First-principles data

r2SCAN-D4//ωB97X-D3(BJ) predicts that the CFClI⁺ + H + 2e⁻ channel in electron ionization of gaseous CHFClI has a thermochemical threshold energy at 0 K of 11.73 eV. ωB97M-V//ωB97X-D3(BJ) predicts that the gas-phase dissociative ionization e⁻ + Ni(CO)3(SMe2) → Ni(CO)2(SMe2)⁺ + CO + 2 e⁻ (remark: not checked against measurements; far from the other functionals; the double hybrid and the other functionals disagree) has a thermochemical threshold energy at 0 K of 7.49 eV. B2GP-PLYP-D3(BJ)//ωB97X-D3(BJ) gives the gas-phase dissociative ionization e⁻ + GeBr2I → GeBrI⁺ + Br + 2 e⁻ (remark: not checked against measurements) a thermochemical threshold energy at 0 K of 10.78 eV. r2SCAN-D4//ωB97X-D3(BJ) predicts that the gas-phase dissociative ionization e⁻ + AlMe2(NSi2H6) → AlMe2⁺ + NSi2H6 + 2 e⁻ (remark: not checked against measurements) has a thermochemical threshold energy at 0 K of 10.93 eV. CCSD(T)//ωB97X-D3(BJ) gives the formation of the GeOCl⁺/Cl⁻ ion pair in electron collisions with free GeOCl2 molecules (remark: not checked against measurements) a thermochemical threshold energy at 0 K of 9.21 eV. B2GP-PLYP-D3(BJ)//ωB97X-D3(BJ) predicts that the formation of the GaCl2(NH3)⁺/Cl⁻ ion pair in electron collisions with free GaCl3(NH3) molecules (remark: not checked against measurements) has a thermochemical threshold energy at 0 K of 7.59 eV. r2SCAN-D4//ωB97X-D3(BJ) predicts that the gas-phase dissociative ionization e⁻ + CO(OH)2 → C(OH)2 + O⁺ + 2 e⁻ (parent molecule: carbonic acid) has a thermochemical threshold energy at 0 K of 20.59 eV. ωB97M-V//ωB97X-D3(BJ) predicts that the reaction GeCl2(C2H4)(g) + e⁻ → GeCl2⁻(g) + C2H4⁺(g) + e⁻ (remark: not checked against measurements) has a thermochemical threshold energy at 0 K of 9.07 eV. ωB97M-V//ωB97X-D3(BJ) gives the gas-phase ion-pair formation e⁻ + MoF5(SMe) → MoF5⁻ + SMe⁺ + e⁻ (remark: not checked against measurements; far from the other functionals) a thermochemical threshold energy at 0 K of 6.93 eV. r2SCAN-D4//ωB97X-D3(BJ) gives the gas-phase dissociative electron attachment e⁻ + NbCl4(SMe) → NbCl3(SMe) + Cl⁻ (remark: not checked against measurements) a thermochemical threshold energy at 0 K of -0.46 eV. PBE0-D3(BJ)//ωB97X-D3(BJ) predicts that the gas-phase dissociative ionization e⁻ + MoOCl(NEt2) → MoCl(NEt2)⁺ (rearranged) + O + 2 e⁻ (remark: not checked against measurements; a ground state's spin is unsure) has a thermochemical threshold energy at 0 K of 12.87 eV. ωB97M-V//ωB97X-D3(BJ) gives the gas-phase dissociative ionization e⁻ + AlMe2(NH2) → AlMe2⁺ + NH2 + 2 e⁻ (remark: not checked against measurements) a thermochemical threshold energy at 0 K of 10.76 eV. r2SCAN-D4//ωB97X-D3(BJ) gives the gas-phase dissociative electron attachment e⁻ + CBr2 → CBr⁻ + Br (remark: not checked against measurements) a thermochemical threshold energy at 0 K of 1.15 eV. ωB97M-V//ωB97X-D3(BJ) predicts that the gas-phase dissociative electron attachment e⁻ + TaCl4(NEtMe) → TaCl3(NEtMe)⁻ + Cl (remark: not checked against measurements; a ground state's spin is unsure; spin-contaminated) has a thermochemical threshold energy at 0 K of 2.58 eV. B2GP-PLYP-D3(BJ)//ωB97X-D3(BJ) gives the gas-phase dissociative ionization e⁻ + La(OMe)3 → La(OMe)2 + OCH3⁺ (rearranged) + 2 e⁻ (remark: not checked against measurements) a thermochemical threshold energy at 0 K of 11.77 eV. CCSD(T)//ωB97X-D3(BJ) predicts that the reaction RuF2(CO)(g) + e⁻ → RuF2⁻(g) + CO⁺(g) + e⁻ (remark: not checked against measurements) has a thermochemical threshold energy at 0 K of 12.92 eV.